[HSE12s] Ti3ZnN (P63/mmc): D(E) averaged from about 0.4 eV below to about 0.4 eV above E_F = 0.306 states/eV per atom
[rVV10] Ge4Si11C (Cm): D(E) averaged from about 0.4 eV below to about 0.4 eV above E_F = 0.055 states/eV per atom